Simulation summary

Formula, System, Functional, Remark, Result
amorphous Si3N4 with areal densities of 4.3 × 10¹⁴ NH2/cm² and 4.3 × 10¹⁴ NH/cm², "F atom (bonded to W; one of 5 alike) of intact adsorbed WF6, coverage = 0.86/nm2", r2SCAN+rVV10, "one small patch, and a learned potential made the glass; the surface is metastable, as it has a lower form; partly dissociated, with a bond stretched by over 18%", bond distance R(F–W) 1.87 Å; z − z(top heavy atom of the adsorbate-free surface) 2.2 Å
clean Ru(0001) surface, "F atom (in F4W; bonded to W; one of 2 alike) of the adsorbed product of the step WF5* → WF4* + F* (earlier: WF6 dissociates at its bond to F), coverage = 0.99/nm2", r2SCAN+rVV10, the product may have lower forms, bond distance R(F–W) 1.85 Å; z − z(top heavy atom of the adsorbate-free surface) 3.2 Å
clean Al(111) surface, "F atom (in F5W; bonded to W; one of 3 alike) of reacted WF6 (split into F5W (on Al) and F (on Al)), coverage = 0.91/nm2", r2SCAN+rVV10, other products may be lower, bond distance R(F–W) 1.85 Å; z − z(top heavy atom of the adsorbate-free surface) 3.1 Å
clean (001) face of HfO2 in the monoclinic phase, "F atom (in F5W; bonded to W, and to 2 Hf of the surface) of reacted WF6 (split into F5OW (with O from the slab, on Hf) and F (on Hf)), coverage = 0.95/nm2", r2SCAN+rVV10, "the surface is metastable, as it has a lower form; other products may be lower", bond distance R(F–W) 1.99 Å; length of the shortest bond from fluorine to surface hafnium 2.31 Å; d_max(F–Hf) to the surface 2.61 Å; z − z(top heavy atom of the adsorbate-free surface) 0.7 Å
clean Mo(110) surface, "F atom (in F3W; bonded to W) of the adsorbed product of the step WF4* → WF3* + F* (earlier: WF6 dissociates at its bond to F, then the fragment gives F to the face), coverage = 0.89/nm2", r2SCAN+rVV10, the product may have lower forms, bond distance R(F–W) 1.90 Å; z − z(top heavy atom of the adsorbate-free surface) 3.9 Å
pristine (010) facet of Pnma NiSi (smallest lattice constant b), "F atom (in F5W; bonded to W, and to Si of the surface) of reacted WF6 (split into F5W (on Si) and F (on Si)), coverage = 0.89/nm2", r2SCAN+rVV10, "the thin slab distorts; the surface is metastable, as it has a lower form; other products may be lower", bond distance R(F–W) 2.18 Å; d(F–Si_surf) 1.71 Å; z − z(top heavy atom of the adsorbate-free surface) 1.7 Å
amorphous Al2O3 with 7.2 F per nm², "F atom (bonded to W; one of 3 alike) of intact adsorbed WF6, coverage 0.90 per nm²", r2SCAN+rVV10, "one small patch, and a learned potential made the glass; the surface is metastable, as it has a lower form; a bond of the surface opens", bond distance R(F–W) 1.83 Å; z − z(top heavy atom of the adsorbate-free surface) 1.5 Å
OH-terminated amorphous InGaZnO4 (6.9 OH nm⁻²), "F atom (in F4HOW; bonded to W; accepting an H bond from O; one of 4 alike) of the adsorbed product of the step O-WF5* + H2O → O-WF4(OH)* + HF (earlier: WF6 binds at O-H and loses F as HF), coverage = 0.86/nm2", r2SCAN+rVV10, "one small patch, and a learned potential made the glass; the surface is metastable, as it has a lower form; the product may have lower forms", bond distance R(F–W) 1.90 Å; H···A distance as acceptor A in O–H···A 1.93 Å; z − z(top heavy atom of the adsorbate-free surface) 0.6 Å
α-cristobalite SiO2(101) slab with single (Q3) silanols at a coverage of 4.9 nm⁻², "F atom (bonded to W; accepting an H bond from O; one of 4 alike) of intact adsorbed WOF4, coverage = 0.61/nm2", r2SCAN+rVV10, -, bond distance R(F–W) 1.88 Å; H···A distance as acceptor A in O–H···A 2.01 Å; z − z(top heavy atom of the adsorbate-free surface) 1.2 Å